Relaxed structures from a DFT study of the reaction Si2H6* → SiH3SiH2* + H* on Si-terminated PtSi(011) (axes b < a < c) precovered with 5.1 F per nm²

They can include metastable forms and reference structures, such as a clean host or a free molecule. Learned potentials proposed many of the starting structures, and made any amorphous part.

A slab (F8Pt48Si48), relaxed in rev-vdW-DF2 with the first 48 atoms held:
104
Lattice="13.2958 0 0 -5.9615 11.8844 0 0 0 25" pbc="T T F"
Si 6.135 1.099 6
Si 12.101 1.52 6
Si 1.321 4.07 6
Si 7.286 4.491 6
Si -3.494 7.041 6
Si 2.472 7.462 6
Si 4.988 10.012 6
Si -2.342 10.433 6
Pt 3.877 0.831 6.859
Pt 8.06 2.352 6.859
Pt -0.938 3.802 6.859
Pt 3.245 5.323 6.859
Pt 7.544 6.773 6.859
Pt -1.569 8.294 6.859
Pt 2.729 9.744 6.859
Pt 6.912 11.265 6.859
Pt 10.164 0.376 7.21
Pt 1.167 1.826 7.21
Pt 5.35 3.347 7.21
Pt 9.648 4.797 7.21
Pt 0.535 6.318 7.21
Pt 4.834 7.768 7.21
Pt -4.279 9.289 7.21
Pt 0.019 10.739 7.21
Si 7.906 0.108 8.069
Si 10.422 2.658 8.069
Si 3.091 3.079 8.069
Si 5.607 5.629 8.069
Si -1.723 6.051 8.069
Si 0.793 8.601 8.069
Si 6.758 9.022 8.069
Si -4.021 11.572 8.069
Si 4.608 0.151 9.099
Si 7.124 2.701 9.099
Si -0.206 3.122 9.099
Si 2.31 5.672 9.099
Si 8.275 6.093 9.099
Si -2.505 8.643 9.099
Si 3.461 9.065 9.099
Si 5.977 11.615 9.099
Pt 0.567 0.984 9.958
Pt 4.866 2.433 9.958
Pt 9.049 3.955 9.958
Pt 0.051 5.405 9.958
Pt 4.234 6.926 9.958
Pt 8.533 8.376 9.958
Pt -0.58 9.897 9.958
Pt 3.719 11.347 9.958
Pt 6.938 0.468 10.27
Pt 11.177 1.955 10.272
Pt 2.123 3.439 10.27
Pt 6.362 4.926 10.27
Pt -2.69 6.41 10.269
Pt 1.548 7.897 10.271
Pt 5.791 9.381 10.27
Pt -3.267 10.868 10.27
Si 2.852 1.295 11.079
Si 8.933 1.644 11.078
Si -1.964 4.266 11.08
Si 4.119 4.615 11.078
Si 6.519 7.237 11.078
Si -0.695 7.587 11.078
Si 1.704 10.209 11.078
Si 7.787 10.557 11.079
Si -0.457 1.205 12.289
Si 5.52 1.619 12.29
Si 8.025 4.176 12.29
Si 0.706 4.59 12.29
Si 3.211 7.147 12.29
Si 9.187 7.561 12.29
Si -1.604 10.118 12.29
Si 4.373 10.533 12.29
Pt 10.494 0.955 13.073
Pt 1.534 2.382 13.071
Pt 5.679 3.927 13.072
Pt 10.017 5.353 13.071
Pt 0.865 6.898 13.071
Pt 5.202 8.325 13.071
Pt -3.95 9.869 13.071
Pt 0.388 11.295 13.071
Pt 3.566 0.416 13.168
Pt 7.825 1.89 13.168
Pt -1.248 3.387 13.17
Pt 3.011 4.861 13.168
Pt 7.233 6.358 13.168
Pt -1.804 7.832 13.168
Pt 2.42 9.329 13.168
Pt 6.678 10.804 13.168
Si 1.299 0.143 14.105
Si 3.783 2.712 14.105
Si 9.781 3.114 14.106
Si -1.031 5.684 14.105
Si 4.966 6.085 14.105
Si 7.45 8.655 14.105
Si 0.152 9.056 14.105
Si 2.636 11.626 14.106
F 1.043 0.276 15.682
F 4.017 2.543 15.682
F 9.52 3.25 15.681
F -0.798 5.519 15.682
F 4.71 6.219 15.682
F 7.685 8.485 15.681
F -0.105 9.19 15.681
F 2.868 11.456 15.683
